When Mn diffusion along the Σ3 (111)[1-10] symmetric tilt grain boundary in bcc Mo is calculated with RPBE (remark: the same calculation in r2SCAN missed its lab check), the activation energy including any defect formation (along [1-10]) is 2.10 eV, the activation energy including any defect formation (along [11-2]) is 2.10 eV, the activation energy in the easiest direction minus the bulk's is -1.73 eV and the activation energy in the easiest direction minus the bulk's, plus the segregation energy is -2.56 eV.